HSE06 on r²SCAN geometries predicts that a Zn atom (bonded to 4 O; 3.54 Å from the defect) at an O vacancy holding one H (charge +1; as H on metal; the missing O was bonded to 2 In, 1 Ga and 1 Zn; nearest metals Zn at 2.1 Å, Ga at 2.2 Å, In at 2.6 Å, In at 2.7 Å and Ga at 3.3 Å) in low-density a-InGaZnO4 (ρ = 4.75 g/cm³) (remark: such values missed their lab check; a learned potential made the glass) has a nuclear quadrupole coupling constant C_Q of ⁶⁷Zn of 35.3 MHz.
LAK on r²SCAN geometries predicts that a Zn atom (bonded to 4 O at 1.97 to 2.05 Å) in amorphous multicomponent oxide with In, Ga and Zn cations in a mole ratio of 3:1:1 (non-defective cell, melt-quench realization 3) (remark: such values missed their lab check; a learned potential made the glass) has a nuclear quadrupole coupling constant C_Q of ⁶⁷Zn of -10.0 MHz.
LAK on r²SCAN geometries predicts that a Zn atom (bonded to 3 O at 1.84 to 1.96 Å) in amorphous multicomponent oxide with In, Ga and Zn cations in a mole ratio of 2:1:1 (non-defective cell, melt-quench realization 6) (remark: such values missed their lab check; a learned potential made the glass) has a nuclear quadrupole coupling constant C_Q of ⁶⁷Zn of 54.0 MHz.
HSE06 on r²SCAN geometries predicts that a Zn atom (bonded to 3 O; to 4 O without the defect; 3.11 Å from the defect) at interstitial H (charge -1; as a hydroxyl; nearest metals In at 2.6 Å, In at 2.7 Å, In at 2.7 Å, Zn at 2.9 Å and Zn at 3.1 Å) in amorphous In-Zn oxide (In:Zn = 1:1) (remark: such values missed their lab check; a learned potential made the glass; metals trap two of the electrons, and in HSE06 such forms are almost never as stable as charge +1; includes a lasting rearrangement of the glass) has a nuclear quadrupole coupling constant C_Q of ⁶⁷Zn of 21.2 MHz.
r2SCAN predicts that a Zn atom (bonded to 4 O; 3.73 Å from the defect) at an O vacancy holding one H (charge +1; as H on metal; the missing O was bonded to 2 In and 1 Zn; nearest metals Zn at 1.8 Å, In at 2.1 Å, Zn at 2.7 Å, In at 2.7 Å and Zn at 2.9 Å) in a-InZnO (In:Zn = 1:3) (remark: such values missed their lab check; a learned potential made the glass; includes a lasting rearrangement of the glass) has a nuclear quadrupole coupling constant C_Q of ⁶⁷Zn of 19.9 MHz and an electric-field-gradient (EFG) asymmetry η of 0.54.
LAK on r²SCAN geometries predicts that a Zn atom (bonded to 4 O at 1.92 to 1.98 Å) in amorphous multicomponent oxide with In, Ga and Zn cations in a mole ratio of 2:1:3 (non-defective cell, melt-quench realization 1) (remark: such values missed their lab check; a learned potential made the glass) has a nuclear quadrupole coupling constant C_Q of ⁶⁷Zn of 11.8 MHz.
r2SCAN gives a Zn atom (bonded to 4 O; 2.39 Å from the defect) at interstitial H (charge +1; as a hydroxyl; nearest metals Ga at 2.3 Å, Zn at 2.4 Å, Ga at 2.8 Å, In at 3.1 Å and Zn at 3.2 Å) in amorphous multicomponent oxide with In, Ga and Zn cations in a mole ratio of 4:2:3 (remark: such values missed their lab check; a learned potential made the glass) a nuclear quadrupole coupling constant C_Q of ⁶⁷Zn of 19.5 MHz and an electric-field-gradient (EFG) asymmetry η of 0.06.
LAK on r²SCAN geometries gives a Zn atom (bonded to 5 O at 2.01 to 2.16 Å) (the lower in coupling of 2 such) in amorphous multicomponent oxide with In, Ga and Zn cations in a mole ratio of 1:3:6 (non-defective cell, melt-quench realization 4) (remark: such values missed their lab check; a learned potential made the glass) a nuclear quadrupole coupling constant C_Q of ⁶⁷Zn of 14.5 MHz.